Computed values

GW (G0W0 from PBE) predicts that Li₂S (space group Fm3̄m) (under 4 GPa pressure) has a calculated E_g (direct) of 6.498 eV.

vdW-DF-cx gives K₂ClBr (space group R3̄m) (uniaxial strain ε = +3% along [112̄0]) a calculated E_g (direct) of 4.776 eV.

r²SCAN+rVV10 gives antiperovskite Ca₃SnO (+2.25% shear, axes [001] and [110]) (remark: doubtful: the gap is so narrow that the bands may be crossed or inverted) a calculated E_g (direct) of 0.087 eV.

HSEsol gives NaLiO (space group P63/mmc) a calculated E_g (direct) of 5.061 eV.